Relaxed structures from a DFT study of In on Ge's site at the Lomer edge dislocation in Ge (Fd-3m)

They can include metastable forms and reference structures, such as a clean host or a free molecule. Learned potentials proposed many of the starting structures, and made any amorphous part.

The defect in the dipole's cell (Ge559In, charge -1), relaxed in r2SCAN:
560
Lattice="19.962 -20.1924 -2.0262 19.9653 20.1924 1.9898 0 0 16.0607" pbc="T T T"
Ge 20.04 -18.035 -0.019
Ge 22.146 -16.591 -0.022
Ge 18.162 -16.55 -0.021
Ge 20.486 -12.271 -0.018
Ge 24.498 -12.272 -0.024
Ge 16.581 -12.213 -0.017
Ge 12.679 -12.053 0.007
Ge 26.567 -10.85 -0.026
Ge 10.643 -10.759 -0.004
Ge 18.555 -10.795 -0.016
Ge 22.496 -10.822 -0.022
Ge 14.678 -10.738 0.002
Ge 8.646 -6.771 -0.008
Ge 12.642 -6.77 -0.012
Ge 16.519 -6.605 -0.015
Ge 20.393 -6.492 -0.02
Ge 24.426 -6.455 -0.024
Ge 28.557 -6.31 -0.027
Ge 32.66 -6.311 -0.03
Ge 10.643 -5.474 -0.01
Ge 6.782 -5.263 -0.008
Ge 14.506 -5.263 -0.012
Ge 18.355 -5.054 -0.019
Ge 22.334 -5.035 -0.021
Ge 26.398 -4.96 -0.025
Ge 34.818 -4.959 -0.032
Ge 30.608 -4.779 -0.03
Ge 9.398 -1.308 -0.011
Ge 11.891 -1.308 -0.012
Ge 5.633 -0.82 -0.004
Ge 15.655 -0.819 -0.016
Ge 1.6 -0.742 -0.004
Ge 19.69 -0.743 -0.018
Ge 23.733 -0.69 -0.022
Ge 37.484 -0.688 -0.037
Ge 27.831 -0.577 -0.002
Ge 33.388 -0.574 -0.012
Ge 19.678 -19.443 1.989
Ge 22.329 -15.158 1.986
Ge 18.347 -15.134 1.989
Ge 20.387 -13.7 1.987
Ge 24.42 -13.74 1.983
Ge 16.511 -13.581 1.993
Ge 10.644 -9.42 2
Ge 14.673 -9.403 2.005
Ge 18.558 -9.398 1.991
Ge 22.498 -9.37 1.986
Ge 26.569 -9.346 1.982
Ge 30.608 -9.337 1.979
Ge 8.629 -8.097 2.002
Ge 12.657 -8.096 1.998
Ge 16.595 -7.963 1.999
Ge 20.487 -7.92 1.989
Ge 24.499 -7.922 1.984
Ge 28.581 -7.829 1.98
Ge 10.644 -4.17 1.996
Ge 6.869 -3.9 1.999
Ge 14.421 -3.9 1.995
Ge 18.175 -3.634 1.988
Ge 22.155 -3.6 1.986
Ge 26.263 -3.51 1.991
Ge 34.954 -3.508 1.984
Ge 30.609 -3.256 1.987
Ge 8.872 -2.595 1.997
Ge 12.417 -2.597 1.996
Ge 5.189 -2.217 2.002
Ge 16.099 -2.216 1.991
Ge 20.051 -2.151 1.988
Ge 24.071 -2.112 1.986
Ge 37.144 -2.111 1.97
Ge 28.235 -1.998 1.993
Ge 32.98 -1.996 1.983
Ge 8.272 1.971 2
Ge 13.017 1.971 1.993
Ge 4.101 2.113 2.004
Ge 17.189 2.114 1.99
Ge 21.213 2.157 1.987
Ge 25.165 2.218 1.981
Ge 36.053 2.219 1.97
Ge 28.845 2.604 1.979
Ge 32.373 2.603 1.979
Ge 10.644 3.239 1.996
Ge 6.3 3.495 2
Ge 14.988 3.495 1.994
Ge 19.105 3.601 1.99
Ge 23.09 3.642 1.985
Ge 26.84 3.905 1.98
Ge 34.376 3.906 1.977
Ge 30.609 4.189 2.023
Ge 8.62 7.826 1.999
Ge 12.672 7.826 1.996
Ge 16.755 7.92 1.993
Ge 20.767 7.922 1.989
Ge 24.671 7.979 1.981
Ge 28.575 8.138 2.001
Ge 10.645 9.333 1.998
Ge 14.685 9.343 1.995
Ge 18.756 9.37 1.992
Ge 22.698 9.399 1.985
Ge 26.575 9.453 1.998
Ge 24.735 13.587 1.982
Ge 16.829 13.737 1.992
Ge 20.86 13.701 1.988
Ge 22.898 15.137 1.985
Ge 18.919 15.159 1.989
Ge 20.04 -18.035 3.997
Ge 18.162 -16.55 3.997
Ge 22.146 -16.591 3.994
Ge 20.483 -12.273 3.996
Ge 24.497 -12.274 3.991
Ge 16.583 -12.21 4.001
Ge 12.661 -12.08 4.003
Ge 26.566 -10.851 3.989
Ge 10.644 -10.759 4.005
Ge 14.664 -10.756 4.001
Ge 18.556 -10.792 3.999
Ge 22.494 -10.825 3.992
Ge 8.646 -6.765 4.007
Ge 12.642 -6.763 4.004
Ge 16.528 -6.59 4.001
Ge 20.393 -6.491 3.996
Ge 24.422 -6.461 3.995
Ge 28.556 -6.314 3.99
Ge 32.661 -6.315 3.988
Ge 10.643 -5.468 4.005
Ge 6.781 -5.259 4.007
Ge 14.508 -5.259 4.003
Ge 18.363 -5.044 3.998
Ge 22.335 -5.035 3.994
Ge 26.393 -4.969 3.995
Ge 34.822 -4.968 3.988
Ge 30.608 -4.786 3.991
Ge 9.398 -1.309 4.005
Ge 11.891 -1.309 4.005
Ge 5.633 -0.821 4.011
Ge 15.655 -0.819 3.999
Ge 1.6 -0.745 4.012
Ge 19.689 -0.745 3.998
Ge 23.73 -0.695 3.994
Ge 37.488 -0.693 3.979
Ge 27.834 -0.563 3.99
Ge 33.384 -0.563 3.98
Ge 7.862 0.556 4.008
Ge 13.425 0.557 4.001
Ge 3.757 0.695 4.012
Ge 17.531 0.696 3.998
Ge 21.574 0.749 3.994
Ge 25.607 0.821 3.991
Ge 35.611 0.822 3.979
Ge 29.362 1.308 3.984
Ge 31.855 1.308 3.984
Ge 10.645 4.774 4.005
Ge 6.433 4.957 4.008
Ge 14.857 4.957 4.001
Ge 18.924 5.035 3.997
Ge 22.906 5.058 3.993
Ge 26.753 5.267 3.989
Ge 34.465 5.267 3.985
Ge 30.61 5.481 4.013
Ge 8.592 6.306 4.006
Ge 12.697 6.306 4.003
Ge 16.831 6.452 4
Ge 20.866 6.492 3.996
Ge 24.741 6.611 3.991
Ge 28.612 6.782 3.991
Ge 32.606 6.783 3.987
Ge 14.686 10.847 4.003
Ge 18.756 10.822 3.999
Ge 22.696 10.796 3.992
Ge 26.581 10.787 4.001
Ge 24.658 12.229 3.997
Ge 16.755 12.271 4.001
Ge 20.765 12.273 3.995
Ge 12.672 12.363 4.004
Ge 19.098 16.594 3.997
Ge 23.079 16.557 3.992
Ge 21.202 18.041 3.993
Ge 19.677 -19.442 6.006
Ge 22.329 -15.158 6.002
Ge 18.347 -15.133 6.006
Ge 20.387 -13.7 6.003
Ge 24.42 -13.74 5.998
Ge 16.511 -13.581 6.009
Ge 10.644 -9.42 6.011
Ge 14.673 -9.403 5.998
Ge 18.557 -9.398 6.008
Ge 22.494 -9.375 6
Ge 26.567 -9.349 5.997
Ge 30.608 -9.34 5.994
Ge 8.63 -8.097 6.012
Ge 12.657 -8.096 6.008
Ge 16.595 -7.963 6.003
Ge 20.486 -7.92 6.004
Ge 24.494 -7.929 5.998
Ge 28.58 -7.835 5.995
Ge 10.644 -4.17 6.014
Ge 6.869 -3.9 6.016
Ge 14.421 -3.9 6.012
Ge 18.175 -3.635 6.008
Ge 22.155 -3.601 6.002
Ge 26.269 -3.5 5.998
Ge 34.949 -3.501 5.991
Ge 30.61 -3.244 5.994
Ge 8.872 -2.595 6.014
Ge 12.417 -2.597 6.013
Ge 5.19 -2.217 6.019
Ge 16.099 -2.215 6.008
Ge 20.052 -2.151 6.007
Ge 24.071 -2.113 6.002
Ge 37.145 -2.112 5.987
Ge 28.238 -1.974 5.999
Ge 32.979 -1.973 5.99
Ge 8.272 1.971 6.016
Ge 13.017 1.971 6.01
Ge 4.101 2.113 6.02
Ge 17.189 2.114 6.006
Ge 21.212 2.157 6.003
Ge 25.163 2.218 6
Ge 36.054 2.219 5.989
Ge 28.839 2.596 5.995
Ge 32.378 2.594 5.994
Ge 10.644 3.239 6.013
Ge 6.3 3.495 6.016
Ge 14.988 3.495 6.01
Ge 19.105 3.602 6.006
Ge 23.089 3.642 6.003
Ge 26.839 3.905 5.997
Ge 34.377 3.906 5.993
Ge 30.609 4.174 5.994
Ge 8.619 7.825 6.014
Ge 12.672 7.825 6.011
Ge 16.756 7.919 6.008
Ge 20.771 7.919 6.003
Ge 24.67 7.982 5.999
Ge 28.593 8.111 5.997
Ge 10.645 9.332 6.012
Ge 14.686 9.341 6.009
Ge 18.759 9.367 6.006
Ge 22.697 9.401 6
Ge 26.589 9.435 5.998
Ge 24.727 13.602 5.999
Ge 16.832 13.733 6.012
Ge 20.86 13.702 6.004
Ge 22.891 15.147 6.002
Ge 18.918 15.158 6.005
Ge 20.04 -18.034 8.013
Ge 22.146 -16.591 8.01
Ge 18.162 -16.549 8.015
Ge 20.486 -12.272 8.011
Ge 24.497 -12.273 8.007
Ge 16.581 -12.212 8.019
Ge 12.68 -12.052 7.998
Ge 26.567 -10.851 8.005
Ge 10.644 -10.759 8.014
Ge 18.555 -10.795 8.015
Ge 22.495 -10.824 8.008
Ge 14.678 -10.737 8.001
Ge 8.646 -6.772 8.023
Ge 12.642 -6.77 8.019
Ge 16.519 -6.605 8.018
Ge 20.392 -6.492 8.011
Ge 24.422 -6.461 8.003
Ge 28.556 -6.315 8
Ge 32.662 -6.315 7.998
Ge 10.643 -5.474 8.021
Ge 6.783 -5.263 8.023
Ge 14.506 -5.263 8.018
Ge 18.355 -5.055 8.014
Ge 22.333 -5.036 8.01
Ge 26.393 -4.969 8
Ge 34.823 -4.97 7.994
Ge 30.608 -4.786 7.997
Ge 9.398 -1.308 8.022
Ge 11.891 -1.309 8.021
Ge 5.633 -0.82 8.027
Ge 15.655 -0.819 8.016
Ge 1.6 -0.743 8.029
Ge 19.69 -0.743 8.014
Ge 23.731 -0.695 8.01
Ge 37.488 -0.693 7.995
Ge 27.834 -0.563 8.008
Ge 33.385 -0.562 7.999
Ge 7.862 0.556 8.025
Ge 13.425 0.557 8.018
Ge 3.757 0.696 8.029
Ge 17.531 0.697 8.014
Ge 21.574 0.75 8.012
Ge 25.607 0.821 8.01
Ge 35.611 0.822 7.998
Ge 29.362 1.309 8.005
Ge 31.855 1.308 8.004
Ge 10.645 4.774 8.021
Ge 6.433 4.957 8.024
Ge 14.858 4.957 8.017
Ge 18.924 5.036 8.013
Ge 22.906 5.058 8.011
Ge 26.753 5.267 8.005
Ge 34.465 5.267 8
Ge 30.61 5.481 7.976
Ge 8.592 6.306 8.022
Ge 12.697 6.306 8.019
Ge 16.831 6.452 8.016
Ge 20.866 6.493 8.012
Ge 24.741 6.611 8.007
Ge 28.612 6.781 8.003
Ge 32.606 6.783 7.998
Ge 14.687 10.843 8.018
Ge 18.759 10.817 8.014
Ge 22.697 10.796 8.009
Ge 26.581 10.787 7.996
Ge 24.659 12.228 8.001
Ge 16.758 12.263 8.015
Ge 20.766 12.272 8.011
Ge 12.673 12.358 8.019
Ge 19.099 16.592 8.013
Ge 23.08 16.558 8.013
Ge 21.202 18.042 8.012
Ge 19.678 -19.442 10.021
Ge 22.329 -15.156 10.018
Ge 18.35 -15.129 10.023
Ge 20.387 -13.698 10.017
Ge 24.421 -13.74 10.014
Ge 16.502 -13.589 10.026
Ge 10.644 -9.43 10.027
Ge 14.661 -9.424 10.026
Ge 18.556 -9.4 10.023
Ge 22.496 -9.371 10.016
Ge 26.568 -9.346 10.012
Ge 30.608 -9.338 10.009
Ge 8.632 -8.104 10.029
Ge 12.655 -8.103 10.026
Ge 16.585 -7.977 10.026
Ge 20.485 -7.921 10.02
Ge 24.497 -7.923 10.014
Ge 28.581 -7.83 10.01
Ge 10.644 -4.173 10.029
Ge 6.87 -3.902 10.03
Ge 14.42 -3.902 10.026
Ge 18.173 -3.637 10.021
Ge 22.155 -3.6 10.017
Ge 26.263 -3.51 10.004
Ge 34.954 -3.509 9.998
Ge 30.609 -3.257 10.002
Ge 8.872 -2.597 10.029
Ge 12.416 -2.599 10.028
Ge 5.19 -2.219 10.034
Ge 16.098 -2.217 10.023
Ge 20.05 -2.153 10.021
Ge 24.071 -2.112 10.018
Ge 37.145 -2.112 10.003
Ge 28.235 -1.998 10.004
Ge 32.981 -1.997 9.996
Ge 8.272 1.972 10.033
Ge 13.018 1.972 10.026
Ge 4.101 2.114 10.036
Ge 17.189 2.114 10.022
Ge 21.213 2.158 10.019
Ge 25.165 2.218 10.019
Ge 36.053 2.22 10.007
Ge 28.845 2.604 10.011
Ge 32.373 2.602 10.01
Ge 10.644 3.239 10.03
Ge 6.3 3.496 10.032
Ge 14.989 3.496 10.025
Ge 19.105 3.602 10.022
Ge 23.09 3.643 10.021
Ge 26.84 3.906 10.013
Ge 34.376 3.906 10.009
Ge 30.609 4.189 9.966
Ge 8.619 7.825 10.03
Ge 12.672 7.825 10.027
Ge 16.756 7.919 10.024
Ge 20.769 7.921 10.019
Ge 24.672 7.979 10.017
Ge 28.576 8.136 9.994
Ge 10.645 9.332 10.028
Ge 14.686 9.341 10.026
Ge 18.758 9.368 10.022
Ge 22.699 9.398 10.016
Ge 26.576 9.452 9.999
Ge 24.736 13.587 10.016
Ge 16.833 13.731 10.019
Ge 20.861 13.7 10.019
Ge 22.898 15.137 10.018
Ge 18.92 15.157 10.02
Ge 30.613 5.537 11.906
Ge 20.052 -18.032 12.027
Ge 22.154 -16.592 12.024
Ge 18.177 -16.549 12.027
Ge 20.483 -12.272 12.027
Ge 24.497 -12.273 12.022
Ge 16.577 -12.214 12.031
Ge 12.649 -12.1 12.033
Ge 26.566 -10.85 12.02
Ge 10.644 -10.766 12.036
Ge 14.65 -10.77 12.032
Ge 18.551 -10.796 12.03
Ge 22.493 -10.823 12.024
Ge 8.647 -6.774 12.037
Ge 12.641 -6.773 12.034
Ge 16.52 -6.604 12.032
Ge 20.393 -6.492 12.026
Ge 24.426 -6.455 12.022
Ge 28.557 -6.311 12.018
Ge 32.66 -6.311 12.016
Ge 10.643 -5.475 12.036
Ge 6.783 -5.264 12.038
Ge 14.505 -5.264 12.033
Ge 18.355 -5.054 12.028
Ge 22.334 -5.035 12.025
Ge 26.397 -4.96 12.02
Ge 34.818 -4.96 12.013
Ge 30.608 -4.779 12.018
Ge 9.398 -1.309 12.036
Ge 11.891 -1.309 12.035
Ge 5.633 -0.821 12.041
Ge 15.655 -0.82 12.03
Ge 1.6 -0.744 12.043
Ge 19.689 -0.744 12.028
Ge 23.733 -0.69 12.025
Ge 37.485 -0.688 12.01
Ge 27.831 -0.576 11.999
Ge 33.387 -0.575 11.991
Ge 7.861 0.555 12.04
Ge 13.426 0.556 12.033
Ge 3.757 0.695 12.044
Ge 17.53 0.696 12.029
Ge 21.572 0.75 12.027
Ge 25.615 0.822 12.029
Ge 35.603 0.823 12.016
Ge 29.358 1.285 12.004
Ge 31.857 1.284 12.002
Ge 10.646 4.774 12.039
Ge 6.433 4.958 12.04
Ge 14.858 4.957 12.033
Ge 18.924 5.037 12.029
Ge 22.904 5.061 12.028
Ge 26.771 5.264 12.023
Ge 34.448 5.266 12.018
Ge 8.592 6.306 12.037
Ge 12.697 6.305 12.034
Ge 16.831 6.452 12.031
Ge 20.866 6.494 12.026
Ge 24.751 6.602 12.024
Ge 28.613 6.803 11.986
Ge 32.608 6.808 11.979
Ge 14.686 10.846 12.033
Ge 18.758 10.821 12.03
Ge 22.698 10.794 12.024
Ge 26.592 10.767 12.023
Ge 24.669 12.215 12.024
Ge 16.756 12.27 12.031
Ge 20.768 12.272 12.026
Ge 12.672 12.362 12.034
Ge 19.099 16.593 12.028
Ge 23.081 16.555 12.025
Ge 21.203 18.04 12.026
Ge 19.678 -19.442 14.032
Ge 22.329 -15.157 14.032
Ge 18.35 -15.13 14.033
Ge 20.388 -13.698 14.035
Ge 24.421 -13.74 14.029
Ge 16.502 -13.59 14.037
Ge 10.644 -9.43 14.044
Ge 14.662 -9.424 14.038
Ge 18.556 -9.399 14.037
Ge 22.496 -9.371 14.031
Ge 26.569 -9.346 14.027
Ge 30.608 -9.337 14.025
Ge 8.632 -8.104 14.046
Ge 12.655 -8.103 14.042
Ge 16.585 -7.977 14.037
Ge 20.485 -7.921 14.034
Ge 24.498 -7.923 14.029
Ge 28.581 -7.829 14.026
Ge 10.644 -4.173 14.043
Ge 6.87 -3.902 14.045
Ge 14.42 -3.902 14.041
Ge 18.174 -3.637 14.035
Ge 22.156 -3.599 14.032
Ge 26.272 -3.495 14.028
Ge 34.946 -3.495 14.021
Ge 30.609 -3.239 14.024
Ge 8.872 -2.597 14.043
Ge 12.416 -2.599 14.043
Ge 5.19 -2.218 14.048
Ge 16.098 -2.217 14.037
Ge 20.05 -2.152 14.035
Ge 24.071 -2.111 14.032
Ge 37.144 -2.109 14.017
Ge 28.238 -1.965 14.028
Ge 32.978 -1.965 14.021
Ge 8.272 1.973 14.046
Ge 13.018 1.973 14.04
Ge 17.184 2.115 14.036
Ge 21.199 2.16 14.033
Ge 25.155 2.231 14.031
Ge 36.06 2.233 14.019
Ge 28.779 2.481 14.025
Ge 32.441 2.476 14.024
Ge 10.644 3.234 14.043
Ge 6.302 3.494 14.046
Ge 14.987 3.494 14.04
Ge 19.097 3.602 14.036
Ge 23.072 3.642 14.033
Ge 26.858 3.888 14.027
Ge 34.356 3.891 14.023
In 30.609 4.217 14.025
Ge 8.619 7.825 14.045
Ge 12.672 7.825 14.042
Ge 16.757 7.92 14.039
Ge 20.771 7.92 14.034
Ge 24.675 7.978 14.03
Ge 28.606 8.091 14.028
Ge 10.645 9.333 14.043
Ge 14.686 9.342 14.041
Ge 18.759 9.369 14.037
Ge 22.702 9.397 14.031
Ge 26.603 9.42 14.029
Ge 24.735 13.588 14.029
Ge 16.829 13.738 14.039
Ge 20.86 13.701 14.034
Ge 22.897 15.137 14.032
Ge 18.919 15.159 14.036
Ge 4.106 2.114 14.05
Ge 13.427 0.557 16.046
Ge 17.531 0.696 16.042
Ge 21.573 0.751 16.038
Ge 25.615 0.821 16.034
Ge 35.603 0.824 16.021
Ge 29.358 1.284 16.047
Ge 31.857 1.286 16.047
Ge 10.645 4.774 16.048
Ge 14.857 4.958 16.047
Ge 18.924 5.037 16.043
Ge 22.903 5.061 16.038
Ge 26.77 5.265 16.032
Ge 34.447 5.266 16.028
Ge 12.697 6.306 16.05
Ge 16.83 6.453 16.047
Ge 20.865 6.495 16.044
Ge 24.75 6.602 16.034
Ge 14.686 10.846 16.048
Ge 18.758 10.821 16.045
Ge 22.698 10.794 16.038
Ge 26.592 10.767 16.034
Ge 24.669 12.215 16.035
Ge 16.755 12.27 16.046
Ge 20.767 12.272 16.041
Ge 12.672 12.363 16.05
Ge 19.098 16.595 16.043
Ge 23.081 16.555 16.04
Ge 21.203 18.04 16.04
Ge 7.861 0.556 16.052
Ge 3.757 0.695 16.057
Ge 6.433 4.957 16.053
Ge 30.611 5.537 16.145
Ge 8.592 6.306 16.053
Ge 28.612 6.804 16.07
Ge 32.606 6.807 16.066
